Simulation summary

Compound & Symmetry & Method & Density ρ [g/cm^3] & Energy above the lowest-energy combination of other phases [meV/atom] & E_coh per atom [eV per atom] \\
\hline
InAlO₃ & P6₃/mmc & r²SCAN+rVV10 & 5.84 & 31 & 5.60 \\